DFT results

Within B3LYP-D4/C-PCM with 12 explicit outer waters, [PbF$_2$(H$_2$O)]⁰(aq) (trigonal pyramidal, singlet) is found to have an average lead–fluorine bond length of 2.257 Å, a mean Pb–O(H2O) bond length of 2.402 Å, a number of solute–H···OH₂ hydrogen bonds to the outer waters of 2 and a count of accepted hydrogen bonds from outer-sphere water of 3.